rhombohedral LaAlO3(10-14)/tetragonal BaSrTi2O6(100) [perovskite (110)] interface
functional: r²SCAN+rVV10
work of separation: 3.35 J/m²
shortest distance across: 1.92 Å
interface dipole: 0.15 eV

tetragonal Sn(110) contact on orthorhombic SiB3(010)
functional: r²SCAN+rVV10 with HSE06 band edges
remark: this method failed a lab check: a barrier's change between two metals on one substrate
electron barrier: 1.38 eV
hole barrier: 0.81 eV

Er3Si5 on Si(110), with segregated Sb
functional: r2SCAN meta-GGA
interface energy: 0.52 J/m²

cubic La2Zr2O7(110)/orthorhombic RbO(011)
functional: r²SCAN+rVV10 with HSE06 band edges
valence offset (film less substrate): -2.32 eV
conduction offset (film less substrate): -0.27 eV